[HISS] Ti2MoNbC4 [P4mm]: volume = 10 Å³ per atom
[HSE06] PbSi4O9 [C2]: lowest optical phonon at the zone centre (negative if imaginary) = 57.94 cm⁻¹
[SG4] Mg7S3SeTe3 [R3m] (remark: doubtful: it includes the strain energy of another functional's geometry): formation energy = -1.0 eV per atom
[MACE-MPA-0 (machine-learned potential)] Au2ZnGe [Fm-3m]: shear modulus (Hill average) = 0.97 GPa, Young's modulus (Hill average) = 2.91 GPa, elastic constant C11 = 96.52 GPa, elastic constant C12 = 95.21 GPa, elastic constant C44 = 1.27 GPa, Poisson's ratio (Hill average) = 0.495